First-principles data

formula & space group & functional & shear modulus (Hill average) [GPa] & Young's modulus (Hill average) [GPa] & Poisson's ratio (Hill average) & longitudinal speed of sound in a polycrystal [km/s] & transverse speed of sound in a polycrystal [km/s] \\
\hline
As$_{2}$GeMgO$_{8}$ & C2/m, No. 12 & DFT (PBEsol) & 56.16 & 136.9 & 0.219 & 5.850 & 3.511 \\